[DFT (PBEsol)] TiTaNb in P3m1: lowest optical phonon frequency at Γ (imaginary shown as negative) = 124.2 cm-1
[PET-MAD-S 1.6 (machine-learned potential)] tetragonal SrIn2S4 in I422: lowest optical phonon frequency at Γ (imaginary shown as negative) = 55.43 cm-1
[EAM (force field)] monoclinic PtAg5 in C2/m: lowest optical phonon frequency at Γ (imaginary shown as negative) = 62.48 cm-1
[DFT (PBEsol)] trigonal NbCr3Al2C2 in P3m1: lowest optical phonon frequency at Γ (imaginary shown as negative) = 96.07 cm-1